orthorhombic barium lead oxide; PBEsol; enthalpy of formation -1.78 eV atom⁻¹
MgNbIrZn (space group F$\bar{4}$3m); SevenNet-0 (machine-learned potential); enthalpy of formation -0.31 eV atom⁻¹